chlorinated α-Al2O3(0001), with 5.1 terminal Cl and 5.1 bridging OH per nm², C atom (in C4H10AlO; bonded to H, O and 2 C) of the adsorbed product of the step O-H* + AlMe2(OiPr) → O-AlMe(OiPr)* + CH4, coverage 0.73 per nm² | r2SCAN ΔSCF on r2SCAN+rVV10 geometries (remark: its lab check passed, but had no case like this; the product may have lower forms) | C 1s binding energy (referenced to the vacuum level of the adsorbate-free surface, calibrated to one measured line): 292.94 eV
bare (010) β-Ga2O3, C atom (in C4H10Ga; bonded to 2 H, C and Ga; C-C 1.53 Å, C-Ga 1.98 Å) of reacted GaEt3 (split into C4H10Ga (on O) and C2H5 (on Ga)), surface coverage 0.73 nm⁻² | PBEsol ΔSCF on r2SCAN+rVV10 geometries (remark: its lab check passed, but had no case like this; the surface is metastable, as it has a lower form; other products may be lower) | C 1s binding energy (referenced to the vacuum level of the adsorbate-free surface, calibrated to one measured line): 290.24 eV
bare (0001) β-Si3N4, C atom (bonded to 3 H and Al) of intact adsorbed AlMe2(OiPr), surface coverage 0.67 nm⁻² | PBEsol ΔSCF on r2SCAN+rVV10 geometries (remark: its lab check passed, but had no case like this; the surface is metastable, as it has a lower form; at best metastable, as a reacted form is lower) | C 1s binding energy (referenced to the vacuum level of the adsorbate-free surface, calibrated to one measured line): 290.34 eV
clean (001)-oriented monoclinic HfO2 surface, C atom (in C4H13N2Si; bonded to 3 H and N; one of 4 alike) of reacted SiH(NMe2)3 (split into C4H13N2Si (on Hf and O) and C2H6N (on Hf)), surface coverage 0.95 nm⁻² | PBEsol ΔSCF on r2SCAN+rVV10 geometries (remark: its lab check passed, but had no case like this; the surface is metastable, as it has a lower form; other products may be lower) | C 1s binding energy (referenced to the vacuum level of the adsorbate-free surface, calibrated to one measured line): 291.28 eV